Simulation summary

compound, space group, case, functional, result
Ba2SrCa, Pmmm, -, TM, formation energy per atom 0.02 eV per atom
AgAuInAlS2Se2, C2, -, r2SCAN meta-GGA, formation energy per atom -0.62 eV per atom
Ga2In2PAs3, R3m, at 2 GPa, HSE06 hybrid DFT, computed energy band gap 0.73 eV
CaLiSeCl, R3m, -, rSCAN, computed energy band gap 3.46 eV